DFT results

RPBE + Boltzmann transport gives YCoGe2 (Cmcm, No. 63) (remark: the same calculation in r2SCAN missed its lab check) a phonon-limited resistivity at 373 K (along a) of 27.5 μΩ cm, a phonon-limited resistivity at 373 K (along b) of 90.4 μΩ cm, a phonon-limited resistivity at 373 K (along c) of 21.7 μΩ cm and a phonon-limited resistivity at 373 K (averaged over directions) of 32.1 μΩ cm.